{"compound": "NaCl-type GaTe", "system": "+2.25% equibiaxial strain in (001), other strain components zero", "method": "DFT (r2SCAN)", "lowest optical phonon frequency at Γ (imaginary shown as negative) [cm-1]": 25.83}
{"compound": "NiCu2", "space_group": "P-3m1", "system": "+2.25% uniaxial strain along [11-20]", "method": "DFT (PBEsol)", "volume per atom [A^3/atom]": 11.0}
{"compound": "TaTiRu6", "space_group": "P4/mmm", "method": "HISS+SOC", "density of electronic states g(E) within roughly 0.2 eV on either side of the Fermi level [states/eV per atom]": 0.875}
{"compound": "rhombohedral Mg4RhPd2Au intermetallic", "space_group": "R-3m", "system": "uniaxial strain ε = +2% along [0001]", "method": "vdW-DF-cx", "density of electronic states g(E) within roughly 0.2 eV on either side of the Fermi level [states/eV per atom]": 0.422, "strain energy per atom [meV/atom]": 2.982, "axial stress under uniaxial loading (tensile positive) [GPa]": 3.032}